DFT results

1. isolated slab with 6 metal-atom layers built from bulk P21/c ZrO2 in the (010) orientation, with 1 HCl taken up on each face per 27 Å² cell: r2SCAN+rVV10 (remark: not checked against measurements) mean bond length of Cl bound to 2 cations (at the surface) 2.61 Å, mean Bader charge of Cl bound to 2 cations (at the surface) -0.67 e, mean bond length of O bound to 2 cations (at the surface) 2.01 Å, mean Bader charge of O bound to 2 cations (at the surface) -1.23 e, mean bond length of O bound to 3 cations (at the surface) 2.14 Å, mean Bader charge of O bound to 3 cations (at the surface) -1.31 e